{"compound": "amorphous In-Zn-O with In:Zn = 1:2", "system": "O atom (bonded to 4 Zn; to 1 In and 2 Zn without the defect; 2.80 Å from the defect) at interstitial H (charge -1; as a hydroxyl; nearest metals Zn at 2.2 Å, Zn at 2.4 Å, Zn at 2.5 Å, In at 2.7 Å and In at 2.7 Å)", "method": "DFT-r2SCAN", "remark": "not checked against measurements; a learned potential made the glass; metals trap two of the electrons, and in HSE06 such forms are almost never as stable as charge +1; includes a lasting rearrangement of the glass; without the cell's charged background, about 0.2 eV higher per unit of positive charge; with the core hole its sign may differ", "O 1s BE shift (initial state only) vs. mean O BE of the defect-free film [eV]": 0.12, "initial-state ΔBE(O 1s) vs. the same atom without the defect [eV]": 0.62}
{"compound": "InGaZnO₄ (amorphous, low density, 5.24 g/cm³)", "system": "O atom (bonded to 1 In and 2 Ga; 2.70 Å from the defect) at an O vacancy (charge +2; the missing O was bonded to 1 In, 1 Ga and 1 Zn; nearest metals Zn at 1.8 Å, In at 2.3 Å, Ga at 2.5 Å, Ga at 3.5 Å and In at 4.0 Å)", "method": "DFT-r2SCAN", "remark": "not checked against measurements; a learned potential made the glass; includes a lasting rearrangement of the glass; without the cell's charged background, about 0.2 eV higher per unit of positive charge; with the core hole its sign may differ", "O 1s BE shift (initial state only) vs. mean O BE of the defect-free film [eV]": 0.42, "initial-state ΔBE(O 1s) vs. the same atom without the defect [eV]": 0.08}